Calculated properties

LDA run on perovskite LuGaO3 (Pnma) finished: crystal density = 9.43 g/cm^3 [experiment: LuGaO3 (phase not stated): density = 8.8 g/cm³]
r²SCAN+rVV10 run on Cr2CCl2 (P-3m1) finished: crystal density = 4.23 g/cm^3, atomisation energy per atom = 4.44 eV atom⁻¹
r²SCAN+U+rVV10 run on Cs3CoCl5 (I4/mcm) finished: crystal density = 3.53 g/cm^3
r²SCAN+U run on LiAu2CrF6 (Fm-3m) finished: crystal density = 7.90 g/cm^3, decomposition energy ΔE_d (compound minus competing phases) = 250 meV per atom
r²SCAN+rVV10 run on Cu2BeGeTe4 (I-4) finished: crystal density = 5.92 g/cm^3, decomposition energy ΔE_d (compound minus competing phases) = 10 meV per atom, atomisation energy per atom = 3.47 eV atom⁻¹
PBE run on double perovskite barium manganese tungstate (Fm-3m) finished: crystal density = 7.19 g/cm^3, decomposition energy ΔE_d (compound minus competing phases) = 13 meV per atom, atomisation energy per atom = 5.93 eV atom⁻¹
r2SCAN run on Fe4Pt9Au3 (P4/mmm) finished: crystal density = 17.66 g/cm^3, decomposition energy ΔE_d (compound minus competing phases) = 47 meV per atom, atomisation energy per atom = 5.21 eV atom⁻¹, N(E_F) = 0.54 per eV per atom
r2SCAN run on La4BiO4Br (Imma) finished: crystal density = 6.65 g/cm^3, decomposition energy ΔE_d (compound minus competing phases) = -52 meV per atom, atomisation energy per atom = 6.23 eV atom⁻¹
r²SCAN+rVV10 run on ordered Se4I0.5Br0.5 (P1) finished: crystal density = 4.75 g/cm^3, decomposition energy ΔE_d (compound minus competing phases) = 17 meV per atom, atomisation energy per atom = 2.44 eV atom⁻¹
r2SCAN run on ScCo2B2 (I4/mmm) finished: crystal density = 6.07 g/cm^3, atomisation energy per atom = 5.73 eV atom⁻¹, N(E_F) = 0.363 per eV per atom
r2SCAN run on ε-Cu3Sn (Pmmn) finished: crystal density = 9.16 g/cm^3, decomposition energy ΔE_d (compound minus competing phases) = 32 meV per atom, atomisation energy per atom = 3.70 eV atom⁻¹, N(E_F) = 0.26 per eV per atom [experiment: density = 8.9 g/cm³ (orthorhombic Cu3Ti type)]
r2SCAN run on K3FeO3 (C2/m) finished: crystal density = 2.96 g/cm^3, decomposition energy ΔE_d (compound minus competing phases) = 11 meV per atom, atomisation energy per atom = 3.87 eV atom⁻¹
r²SCAN+rVV10 run on CoPO3F (P6_3mc) finished: crystal density = 3.90 g/cm^3, decomposition energy ΔE_d (compound minus competing phases) = 11 meV per atom, atomisation energy per atom = 5.15 eV atom⁻¹
r²SCAN+rVV10 run on γ-silver sulfide iodide finished: crystal density = 6.97 g/cm^3, decomposition energy ΔE_d (compound minus competing phases) = 21 meV per atom, atomisation energy per atom = 2.96 eV atom⁻¹ [experiment: Ag3SI (β, Pm-3m): density = 6.86 g/cm³ (single crystal, measured density)]
PBE run on RbCuMn3S4 (Ima2) finished: crystal density = 3.32 g/cm^3, decomposition energy ΔE_d (compound minus competing phases) = -28 meV per atom, atomisation energy per atom = 3.89 eV atom⁻¹
r2SCAN run on LaCu4Cl12 (Im-3) finished: crystal density = 3.61 g/cm^3, decomposition energy ΔE_d (compound minus competing phases) = 110 meV per atom, atomisation energy per atom = 3.15 eV atom⁻¹, N(E_F) = 0.43 per eV per atom